Computed values

| compound | case | method | remark | gallium-71 quadrupolar coupling C_Q [MHz] |
|---|---|---|---|---|
| amorphous InGaZnO4 (cooled at 3 K/ps) | Ga atom (bonded to 4 O; 2.45 Å from the defect) at interstitial H (charge -1; as a hydroxyl; nearest metals Ga at 2.4 Å, Ga at 2.5 Å, Zn at 2.5 Å, Ga at 2.8 Å and In at 2.8 Å) | HSE06 on r²SCAN geometries | such values missed their lab check; a learned potential made the glass; the structure isn't a minimum in HSE06; metals trap two of the electrons, and in HSE06 such forms are almost never as stable as charge +1; includes a lasting rearrangement of the glass; the sign means little, as η is near 1 | 25.3 |